Simulation summary

Nb2Ru6B (space group Fm-3m) by PBEsol -> DOS within ~0.2 eV of EF 0.696 states/eV per atom, Hill shear modulus 149.7 GPa, polycrystalline Young's modulus (Hill) 384.6 GPa, elastic stiffness constant C11 457.9 GPa, elastic stiffness constant C12 217.2 GPa, elastic stiffness constant C44 173.3 GPa
D019 Fe₃Sn (space group P6₃/mmc, no. 194), +1.2% biaxial strain in the (0001) plane by HSE06 -> DOS within ~0.2 eV of EF 0.306 states/eV per atom, spin polarization near the Fermi level -22.23 %, largest on-site spin moment 3.094 Bohr magnetons, energy relative to the unstrained structure 1.950 meV atom⁻¹, mean in-plane stress σ∥ (positive = tensile) 1.831 GPa [experimental value: unstrained Fe3Sn (D0_19, P63/mmc): ordered moment = 2.27 μB (for Fe, 77 K)]
Pb₂NH (space group P3̄m1, no. 164) by PBEsol -> DOS within ~0.2 eV of EF 0.302 states/eV per atom, Fermi-surface average of vF 6.259 10⁵ m/s
HfTiNbZn (space group P4mm, no. 99) by vdW-DF3-opt1 -> DOS within ~0.2 eV of EF 1.119 states/eV per atom, Fermi-surface average of vF 3.214 10⁵ m/s